{"formula": "RuCoSi2", "sg": "P2_1", "xc": "MACE-MPA-0 (machine-learned potential)", "enthalpy of formation [eV atom⁻¹]": -0.6}
{"formula": "GaSBr", "sg": "Pmmn", "xc": "rev-vdW-DF2", "calculated band gap [eV]": 1.4}